Calculations on NH3 adsorbed on a full inhibitor layer of (dimethylamino)trimethylsilane (bound by SiMe3(NMe2) + H* → SiC3H9* + C2H7N; 2.8 per nm²) on amorphous SiO2 with 4.1 OH/nm² (lateral cell area: 1.45 nm²) with transition-state theory on HSE06-D3(BJ)//r2SCAN+rVV10 (remark: r2SCAN+rVV10 missed its lab check on layers' densities and losses; one patch of a glass that a learned potential made; the slab has a lower form) yield an E_a(molecular desorption, 250 °C) in the Arrhenius rate law of 0.21 eV, a common logarithm of k_des in s⁻¹ for the molecularly adsorbed species leaving intact at 150 °C of 12.4 and a common logarithm of k_des in s⁻¹ for the molecularly adsorbed species leaving intact at 250 °C of 12.9.